With r2SCAN molecular dynamics, we obtain for the Te primary knock-on atom (PKA) in Sb$_{2}$Te$_{3}$ (tetradymite structure, primary knock-on with 6 Sb bonds, 140 atoms at 0 K, r2SCAN+rVV10 cell, initial momentum along [0.66 -1 0.34 -0.02], 48° from the nearest bonded neighbour, 0.9 Å impact parameter on the Te atom 4.2 Å ahead, recoil energy 15.7 eV, single run) a PKA displacement magnitude Δr(t = 883.52 fs) of 3.07 Å and a PKA displacement magnitude Δr(t = 1326.02 fs) of 3.58 Å. With HSEsol, we obtain for an interstitial H atom neighboring Al substituting for Si in sinoite (Si$_{2}$N$_{2}$O) (minimum-energy configuration at every charge state) (remark: not checked against measurements) a ΔV$_{rel}$ (q = +1, E$_{F}$ = E$_{V}$) of 1.8 Å³ and a V$_{rel}$ (q = +1, E$_{F}$ = CBM) of 11.2 Å³. With transition-state theory on r2SCAN+rVV10, we obtain for the reaction O-H* + ZnMe2 → O-ZnMe* + CH4 (first ligand exchange) on OH-terminated amorphous InGaZnO$_{4}$ (6.9 OH nm⁻²) (lateral cell size 1.16 nm²) (remark: this method missed its lab check on barriers; one patch of a glass that a learned potential made) a base-10 logarithm of the forward reaction rate (s⁻¹ per vacant site) for the gaseous reactant at 1 Torr and 400 °C of 4.4, a log_10 k(100 °C) for barrier crossing by the adsorbed reactant (k in s⁻¹) of 5.7, a log_10 k(200 °C) for barrier crossing by the adsorbed reactant (k in s⁻¹) of 7.1, a log_10 k(300 °C) for barrier crossing by the adsorbed reactant (k in s⁻¹) of 8.1 and a log_10 k(400 °C) for barrier crossing by the adsorbed reactant (k in s⁻¹) of 8.8. Calculations on the gas-phase oxidative addition of CH4 to IrCl3 to form IrH(CH3)Cl3 with r2SCAN-D4 on a saddle from the learned potential OrbMol-v2 (remark: not checked against measurements; DFT didn't confirm this saddle; strong spin-orbit coupling is left out) yield a transition-state energy without ZPE or thermal corrections vs. the free reactants (singlet route, step 1 of 2) of 47.8 kJ mol⁻¹ and a transition-state energy without ZPE or thermal corrections vs. the free reactants (singlet route, step 2 of 2) of 56.6 kJ mol⁻¹. With RPBE on r2SCAN geometries, we obtain for interstitial Sb in amorphous Ta$_{4}$N$_{5}$ (atom relaxed after insertion at the largest voids, unweighted mean over sites) (remark: the same calculation in r2SCAN missed its lab check; a learned potential made the glass; an estimate, as the glass settled further at some sites; single hops understate the barrier to diffusion) a transition-state solution energy for the easiest hop, relative to bulk antimony of 4.16 eV. With ωB97M-V//r2SCAN+rVV10, we obtain for MeOH adsorbed on α-cristobalite SiO2(101) with 4.9 Si-H per nm² (intact molecule, surface coverage 0.61 nm^-2) (remark: not checked against measurements) an E$_{ads}$ (negative for stable adsorption) of -0.34 eV. Calculations on gaseous GeMe3(NH2) (name: aminotrimethylgermane) with G0W0@ωB97X-D3(BJ)//ωB97X-D3(BJ) yield an electron binding energy of occupied level 1, numbered downward from the highest with degenerate levels taken together of 9.3 eV, an electron binding energy of occupied level 2, numbered downward from the highest with degenerate levels taken together of 10.7 eV, an electron binding energy of occupied level 3, numbered downward from the highest with degenerate levels taken together of 10.9 eV, an electron binding energy of occupied level 4, numbered downward from the highest with degenerate levels taken together of 12.3 eV, an electron binding energy of occupied level 5, numbered downward from the highest with degenerate levels taken together of 13.8 eV and an electron binding energy of occupied level 6, numbered downward from the highest with degenerate levels taken together of 14.3 eV. With LAK on r2SCAN geometries, we obtain for an O atom (bonded to 2 Ga and 1 Zn; 3.10 Å from the defect) at an O vacancy with one H 3.0 Å away (charge -1; as H on metal; the missing O was bonded to 2 Ga and 1 Zn; the metals nearest to the vacant site are Zn at 1.8 Å, In at 2.0 Å, In at 2.5 Å, Ga at 3.3 Å and Ga at 3.5 Å) in amorphous In-Ga-Zn-O (In:Ga:Zn = 2:3:1) (remark: such values missed their lab check; a learned potential made the glass; metals trap two of the electrons, and in HSE06 such forms are almost never as stable as charge +1; includes a lasting rearrangement of the glass) a ¹⁷O quadrupole coupling constant (C_Q) of 5.13 MHz.